Calculated properties

When CuI (copper(I) iodide) [F-43m] (shear plane (111), shear direction [1-10], remaining stresses zero) is calculated with DFT (PBEsol), the true (Cauchy) shear stress when sheared by 42% is 2.76 GPa and the true (Cauchy) shear stress when sheared by 45.5% is 2.67 GPa.
We ran DFT (r2SCAN) on InAs (indium arsenide) [F-43m] (shear plane (110), shear direction [1-10], remaining stresses zero) and found that its true (Cauchy) shear stress when sheared by 42% is 4.66 GPa, its true (Cauchy) shear stress when sheared by 45.5% is 4.64 GPa, its true (Cauchy) shear stress when sheared by 49% is 4.64 GPa and its true (Cauchy) shear stress when sheared by 52.5% is 4.41 GPa.
When AlAs (aluminum arsenide) [F-43m] ((111)[11-2] shear at a constant hydrostatic pressure of 8 GPa, other stress components relaxed, stress and strain relative to the hydrostatic state) is calculated with DFT (r2SCAN), the true (Cauchy) shear stress when sheared by 42% is 4.60 GPa.
When Rh (rhodium) [Fm-3m] (shear plane (110), shear direction [1-10], remaining stresses zero) is calculated with DFT (PBEsol) (remark: past the first instability in r2SCAN), the true (Cauchy) shear stress when sheared by 17.5% is 18.9 GPa, the true (Cauchy) shear stress when sheared by 21% is 20.4 GPa, the true (Cauchy) shear stress when sheared by 22.9% is 20.7 GPa, the true (Cauchy) shear stress when sheared by 24.5% is 20.5 GPa, the true (Cauchy) shear stress when sheared by 26.2% is 19.8 GPa and the true (Cauchy) shear stress when sheared by 28% is 18.0 GPa.
We ran DFT (r2SCAN) on Mo3Si (trimolybdenum silicide) [Pm-3n] (Cr3Si-type, (001)[010] shear, other stress components relaxed) and found that its true (Cauchy) shear stress when sheared by 21% is 20.6 GPa, its true (Cauchy) shear stress when sheared by 24.5% is 21.9 GPa and its true (Cauchy) shear stress when sheared by 28% is 23.0 GPa.
We ran DFT (PBEsol) on NiAl [Pm-3m] (in shear on (001) along [100], other stresses relaxed) and found that its true (Cauchy) shear stress when sheared by 1.4% is 1.74 GPa, its true (Cauchy) shear stress when sheared by 3.5% is 4.35 GPa, its true (Cauchy) shear stress when sheared by 7% is 8.63 GPa, its true (Cauchy) shear stress when sheared by 10.5% is 12.5 GPa, its true (Cauchy) shear stress when sheared by 14% is 15.8 GPa and its true (Cauchy) shear stress when sheared by 17.5% is 18.4 GPa.
When NiGe [Pnma] (MnP-type structure, axes b < a < c, in shear on (010) along [100], other stresses relaxed) is calculated with RPBE, the true (Cauchy) shear stress when sheared by 17.5% is 11.3 GPa, the true (Cauchy) shear stress when sheared by 18.4% is 11.2 GPa, the true (Cauchy) shear stress when sheared by 19.2% is 10.8 GPa and the true (Cauchy) shear stress when sheared by 21% is 2.28 GPa.
When GeTe (germanium telluride) [R3m] (polar rhombohedral, shear system (0001)[-12-10], other five stress components relaxed) is calculated with DFT (PBEsol) (remark: past the peak, where the crystal may have given way), the true (Cauchy) shear stress when sheared by 2.2% is 0.35 GPa.
We ran RPBE on NiAl3 (nickel trialuminide) [Pnma] (cementite structure with lattice parameters c < a < b, shear on the (010) plane in the [100] direction, remaining stresses relaxed to zero) and found that its true (Cauchy) shear stress when sheared by 20.1% is 9.23 GPa, its true (Cauchy) shear stress when sheared by 21% is 9.21 GPa, its true (Cauchy) shear stress when sheared by 21.9% is 9.15 GPa, its true (Cauchy) shear stress when sheared by 22.8% is 8.89 GPa and its true (Cauchy) shear stress when sheared by 24.5% is 7.98 GPa.